Compound	Space group	Theory	Heat of formation [eV atom⁻¹]	observed
Nb5Ir	Cmmm	r2SCAN meta-GGA	-0.3	-
Sr2CuOsO6	I4/m	r2SCAN+U	-2.0	-
K2H2P2O6·2H2O	P21/c	r2SCAN meta-GGA	-1.7	-
CaHgSn	P63/mmc	r2SCAN meta-GGA	-0.5	-
FeAsTe	P21	r2SCAN meta-GGA	0.0	-
KSH	P21/m	r2SCAN meta-GGA	-0.9	KSH (R-3m): formation enthalpy -64.5 kcal/mol
CsSrDyCl6	P312	r2SCAN+rVV10	-2.7	-
WMoTe3Se	P-6m2	r2SCAN+rVV10	-0.3	-